Simulation summary

formula; symmetry; functional; remark; shear sound speed (polycrystalline) [km s⁻¹]; elastic-constant Debye temperature TD [K]
Ti2Rh8Zn3InGa2; I4/mmm; PET-MAD-S 1.6 (machine-learned potential); -; 2.675; 368.9
Nb2VIr5; Amm2; PET-OMat-S (machine-learned potential); -; 2.874; 385.6
CrFeCo2; C2/m; PET-OMat-S (machine-learned potential); -; 3.614; 523.0
VMoSiGe3; Cm; PET-OMat-S (machine-learned potential); -; 3.973; 533.2
V2Fe3Al; P4/mmm; GGA-PBEsol; -; 3.957; 584.7
NaLiH6Si4O12; Cc; MACE-MPA-0 (machine-learned potential); -; 3.612; 535.1
Zn2Ga2N2SO; Pm; SevenNet-l3i5 (machine-learned potential); -; 3.028; 420.7
K10PdPtAg2O4; I4/mmm; SevenNet-0 (machine-learned potential); -; 1.850; 197.2
CoNi3Cu10; C2; EAM (force field); -; 2.620; 384.9
Hf3Ni2Si2Ge2; Cm; PET-OMat-S (machine-learned potential); -; 2.312; 308.5
MnCoFe6Ni16; Cmmm; MEAM (force field); -; 3.075; 456.2
La2Ir2Ga3; C2/m; GGA-PBEsol; -; 1.952; 240.3
Cd5SeS2Te2; Cm; SevenNet-l3i5+D3(BJ) (machine-learned potential); -; 1.494; 162.8
CaMgHg2Zn3S7; Cm; MACE-MPA-0 (machine-learned potential); -; 1.948; 226.5
Mo4Ru5Rh3Co4; Fmm2; PET-OMat-S (machine-learned potential); -; 3.513; 489.6
LaY2In3Se6; C2/m; r²SCAN; -; 2.022; 216.3
Ca2Al3Se6; C2/m; GGA-PBEsol; -; 2.459; 288.9
Sr6As2PAt3; C2/m; r²SCAN; -; 1.910; 189.2
TiV3Ru8Ni4; I4/mmm; PET-OMat-S (machine-learned potential); -; 3.430; 484.8
MgBeHg4S6; Cm; r²SCAN; -; 1.828; 215.1
Ta2AgPd3Cu2; I4/mmm; EAM (force field); doubtful: it relaxed to a cell whose proportions differ from the given one's by over 8%; 1.411; 190.6
Fe12CoNi3; Pm-3m; DFT-LDA; -; 3.127; 474.7
Ni12In2AlGa; I4/mmm; SevenNet-l3i5 (machine-learned potential); -; 2.578; 374.8
SrScAgSSe2; Cmcm; GGA-PBEsol; -; 2.441; 288.4
Cd4ZnSe2S2Te; C2; SevenNet-0 (machine-learned potential); -; 1.646; 181.5
ZrVMoGe2; Pmc21; r²SCAN; -; 3.409; 446.5
Ba2SrMg3O6; C2; HSEsol; -; 3.075; 406.4
CrTi2ZrN4; R3m; r²SCAN; -; 5.389; 825.3
InGaNAs; Cm; GGA-PBEsol; -; 2.234; 281.7
SnPb2Ge2Si; Cm; SevenNet-l3i5 (machine-learned potential); doubtful: it relaxed to a cell whose proportions differ from the given one's by over 8%; 1.299; 139.6
Fe6NiPtN2; Fm-3m; PET-OMat-S (machine-learned potential); -; 2.451; 366.8
YSc5C2; C2/m; r²SCAN; -; 3.671; 442.8